## Al2GeO5 in Cmcm, (001) surface, 9.4 Å film
vdW-DF3-opt2 results
remark: doubtful: it includes the strain energy of another functional's geometry
surface energy σ: 1.65 J m⁻²

## CaAg₂S₂ in P3̄m1, (112̄0) facet, 4.1 Å slab
DFT (LDA) results
remark: doubtful: it includes the strain energy of another functional's geometry
surface energy σ: 0.75 J m⁻²

## V3PN in Cmcm, (110) surface, 8.8 Å film
HISS results
remark: doubtful: it includes the strain energy of another functional's geometry
surface energy σ: 2.31 J m⁻²

## Pd₅Au₄Ag₂ in P1̄, (010) facet, 9.6 Å slab
DFT (r2SCAN) results
surface energy σ: 1.43 J m⁻²

## Sc₃SiTe₂ in C2/m, (010) facet, 12.0 Å slab
r2SCAN+SOC results
remark: doubtful: it includes the strain energy of another functional's geometry
surface energy σ: 1.42 J m⁻²

## Hg₂Zn₂S₃Se in Cm, (010) facet, 10.0 Å slab
DFT (r2SCAN) results
surface energy σ: 0.29 J m⁻²

## silver indium selenide (AgInSe₂) in P3m1, (112̄0) facet, 6.4 Å slab
DFT (LDA) results
remark: doubtful: it includes the strain energy of another functional's geometry
surface energy σ: 0.34 J m⁻²

## NaLi₂LaP₂ in P3̄m1, (101̄0) facet, 11.1 Å slab
hybrid DFT (HSE06) results
surface energy σ: 1.23 J m⁻²

## AgAl in C2/m, (100) facet, 4.1 Å slab
HSEsol results
remark: doubtful: it includes the strain energy of another functional's geometry
surface energy σ: 1.21 J m⁻²

## PbSnSTe in P21/m, (010) surface, 10.8 Å film
DFT (r2SCAN) results
surface energy σ: 0.28 J m⁻²

## MgPt₈ in I4/mmm, (110) facet, 17.6 Å slab
DFT-PBEsol results
surface energy σ: 2.19 J m⁻²

## MnFe2F8 in I-42m, (101) surface, 4.3 Å film
hybrid DFT (HSE06) results
remark: not the ground state
surface energy σ: 0.41 J m⁻²

## Ti₆RuFe in I4/mmm, (100) facet, 4.2 Å slab
PET-OMat-S (machine-learned potential) results
surface energy σ: 1.60 J m⁻²

## Cd₃ZnS₂Te₂ in P3m1, (112̄0) facet, 10.7 Å slab
DFT (LDA) results
remark: doubtful: it includes the strain energy of another functional's geometry
surface energy σ: 0.32 J m⁻²

## CaH₂F₄ in Fddd, (010) facet, 5.0 Å slab
DFT (LDA) results
remark: doubtful: it includes the strain energy of another functional's geometry
surface energy σ: 0.60 J m⁻²

## CsGaBiH in P3m1, (11-20) surface, 11.3 Å film
HISS results
remark: doubtful: it includes the strain energy of another functional's geometry
surface energy σ: 0.31 J m⁻²

## Ta₂Nb₂CN₃ in P3̄m1, (112̄0) facet, 4.6 Å slab
DFT (r2SCAN) results
surface energy σ: 2.65 J m⁻²

## Ta4AlSi in I422, (100) surface, 9.3 Å film
DFT-PBEsol results
surface energy σ: 3.07 J m⁻²

## TiTa₂Nb₂ in C2/m, (100) facet, 13.4 Å slab
SG4 results
remark: doubtful: it includes the strain energy of another functional's geometry
surface energy σ: 2.95 J m⁻²

## MgCd₄S₅ in I4̄m2, (100) facet, 6.2 Å slab
hybrid DFT (HSE06) results
surface energy σ: 0.47 J m⁻²

## CaAu₂AgAl₂ in P3̄m1, (101̄0) facet, 7.7 Å slab
DFT (r2SCAN) results
surface energy σ: 1.27 J m⁻²

## Pb₅SnS₄Se₂ in P3̄m1, (101̄0) facet, 7.3 Å slab
DFT-PBEsol results
surface energy σ: 0.38 J m⁻²

## La3As2S in Immm, (010) surface, 9.0 Å film
DFT-PBEsol results
surface energy σ: 0.67 J m⁻²

## AgCu8 in R-3, (10-11) surface, 11.3 Å film
PET-MAD-S 1.6 (machine-learned potential) results
surface energy σ: 1.84 J m⁻²